Computed values

GaAl2N2As (space group P21); r²SCAN; lattice parameter along the a axis: 5.880 Å; unit-cell parameter b: 5.479 Å; lattice parameter c: 5.891 Å; mass density: 4.546 g/cm^3; nearest-neighbor distance averaged over all atoms: 2.005 Å; ∠(a, c) of the conventional cell: 119.3 °
ordered Mg₀.₅Zn₀.₅Te (space group I-42d), -0.5% biaxial strain in the (110) plane; HSE; lattice parameter along the a axis: 6.321 Å; lattice parameter c: 12.48 Å; mass density: 4.594 g/cm^3; nearest-neighbor distance averaged over all atoms: 2.694 Å; shortest Zn–neighbor distance in the first coordination shell: 2.663 Å; longest Zn–neighbour distance in the first coordination sphere: 2.668 Å
CdHgSe2 (space group Cm), +1.5% biaxial strain in the (001) plane; r²SCAN; lattice parameter along the a axis: 16.34 Å; unit-cell parameter b: 4.426 Å; lattice parameter c: 7.456 Å; mass density: 6.621 g/cm^3; nearest-neighbor distance averaged over all atoms: 2.669 Å; shortest Cd–neighbor distance in the first coordination shell: 2.658 Å
HgSnSe (space group Cmme), +2% biaxial strain in the (001) plane; r²SCAN+rVV10; lattice parameter along the a axis: 6.029 Å; unit-cell parameter b: 6.127 Å; lattice parameter c: 8.903 Å; mass density: 8.044 g/cm^3; nearest-neighbor distance averaged over all atoms: 2.836 Å; shortest Hg–neighbor distance in the first coordination shell: 3.015 Å